When Re2Al (I4/mmm) (stoichiometric crystal) is calculated with PBEsol + transition-state theory with an assumed prefactor (remark: the same calculation in r2SCAN missed its lab check on diffusion in compounds; the path's top is no true saddle, so the barrier is a little low; a lower path may exist), the E$_a$(Re, ⊥ c, 300 °C) for net transport, non-tracer is 4.78 eV, the common logarithm of the basal-plane net-transport diffusivity (not the tracer value) of rhenium in cm²/s at 100 °C is -65.2, the common logarithm of the basal-plane net-transport diffusivity (not the tracer value) of rhenium in cm²/s at 300 °C is -42.6 and the common logarithm of the basal-plane net-transport diffusivity (not the tracer value) of rhenium in cm²/s at 400 °C is -36.4.